First-principles data

When a surface O atom (bonded to Si, and to Hf of the adsorbate; 0.5 Å below the adsorbate-free surface's top heavy atom; one of 2 alike) beside the adsorbed product of the step O-H* + O-HfCl3* → (O)2HfCl2* + HCl (earlier: HfCl4 binds at O-H and loses Cl as HCl) on a-SiO2 functionalized with OH at 4.1 groups/nm² (θ = 0.69 nm⁻²) is calculated with r²SCAN on r²SCAN+rVV10 geometries (remark: one small patch, and a learned potential made the glass; the surface is metastable, as it has a lower form; the product may have lower forms), the net Bader charge of the oxygen atom in the ground state is -1.41 e, the QTAIM charge of O in the presence of the core hole, including the hole's charge is -0.80 e and the peak-to-peak variation of the initial-state oxygen 1s shift among like atoms is 0.12 eV. When an O atom (bonded to H and C; donating an H bond to O) of intact adsorbed HCOOH on hydroxylated monoclinic HfO2(-111) surface (2.3 terminal OH/nm², 2.3 bridging OH/nm²) (θ = 0.76 nm⁻²) is calculated with r²SCAN on r²SCAN+rVV10 geometries (remark: at best metastable, as a reacted form is lower), the net Bader charge of the oxygen atom in the ground state is -1.25 e, the QTAIM charge of O in the presence of the core hole, including the hole's charge is -0.73 e and the extra electrons in the adsorbate's Bader volumes with the core hole relative to the ground state (overestimate of charge transfer) is 0.21.